formula & system & functional & remark & result \\
\hline
gas-phase reaction Al(CH3)2Cp → AlCp + C2H6 & - & RPBE//PBE0-D3(BJ) & not checked against measurements & enthalpy change for the reaction at 298 K 21.7 kJ mol⁻¹ \\
SiO2/Si(001) (model 2) & Si atom (bonded to 4 Si at 2.34 to 2.39 Å; 2.3 Å from the defect's centre; 1.5 Å into the Si from the interface) at an O vacancy with added H (charge +1; 1.3 Å into the Si from the interface) in a stack & PBEsol ΔSCF on HSE06 geometries & atoms' shifts narrowly missed their lab check; one small model of the interface; the frozen core made Si's shifts 12% too large in test molecules & Si 2p binding energy shift with respect to the same atom without the defect -0.21 eV; initial-state Si 2p binding energy shift relative to the same atom in the defect-free structure 0.13 eV; ΔEB^final(Si 2p), screening term only, vs. the same atom without the defect -0.34 eV \\